First-principles data

Q: What does r2SCAN give for the (110) surface of Ba3Ga2 (C2/c) (18.4 Å film)?
A: The surface energy γ is 0.4 J m-2.

Task: estimate the r2SCAN result for a neutral Na vacancy in KNaAl2Si2 (P4mm) (48-atom cell, from the pure elements).
Answer: defect formation enthalpy ΔHf 0.9 eV

Task: estimate the HSE06 result for a substitutional tellurium impurity at the antimony site (Te_Sb) (site 1 of 2) in Ga7As5Sb2 (Cm) (1 in 6).
Answer: calculated ε(lowest unoccupied) − ε(highest occupied) 0.000 eV

Task: estimate the r2SCAN+SOC result for InPt2Sc (P4/mmm).
Answer: density of states within about 0.2 eV of the Fermi energy 0.417 states/eV per atom and average band velocity magnitude at EF 5.864 10⁵ m/s

Q: What does PBEsol give for the (110) facet of CsIF (I4/mmm) (9.3 Å film)?
A: The calculated VBM–CBM gap is 2.2 eV.

Q: What does r2SCAN give for the (010) facet of ordered Cs0.5K0.5C (Pnma) (8.8 Å film)?
A: The ionization energy is 3.6 eV.

Q: What does r2SCAN give for Ti2WP2 (P4/mbm)?
A: The heat of formation is -0.9 eV atom⁻¹.

Q: What does r2SCAN give for a sheet of In8TeS2Se5?
A: The a-axis length is 4.040 Å, the b is 13.94 Å and the separation of the outermost nuclei along the surface normal is 5.644 Å.

Q: What does r2SCAN+rVV10 give for a substitutional hafnium impurity at the zirconium site (Hf_Zr) (14-fold site) in Pt5Zr3 (P4/mmm) (1 in 12)?
A: The energy of substitution is -0.1 eV.

Q: What does r2SCAN give for Sc substituting for La in La2RhCo3As4 (P-4m2) (12.5% Sc)?
A: The density of states within about 0.4 eV of the Fermi energy is 0.543 states/eV per atom, the degree of spin polarisation around EF is -0.77 % and the largest local magnetic moment (spin contribution) is 1.394 μB.

Task: estimate the LDA result for InAgAu (I4mm).
Answer: density of states within about 0.2 eV of the Fermi energy 0.305 states/eV per atom and average band velocity magnitude at EF 11.36 10⁵ m/s

Task: estimate the HSE06 result for a neutral vacancy on the silver sublattice (V_Ag) (site 1 of 7) in SnGaAg14 (Amm2) (32-atom cell).
Answer: density of states within about 0.4 eV of the Fermi energy 0.258 states/eV per atom

Task: estimate the HSE06 result for the (100) facet of PtCo2 (Pnma) (5.1 Å film) (remark: doubtful: it includes the strain energy of another functional's geometry).
Answer: surface energy γ 1.9 J m-2

Task: estimate the r2SCAN+rVV10 result for the (100) facet of ZnNi2Co (I4/mmm) (5.3 Å film).
Answer: total magnetic moment per atom 0.8 μ_B/atom

Task: estimate the SevenNet-l3i5 (machine-learned potential) result for the (110) facet of GaCu2Mn (Fm-3m) (6.2 Å film).
Answer: surface energy γ 1.1 J m-2

Task: estimate the sX-LDA result for an atomically thin sheet of CoFCl (P21/m) (2 layers).
Answer: ionization energy 8.6 eV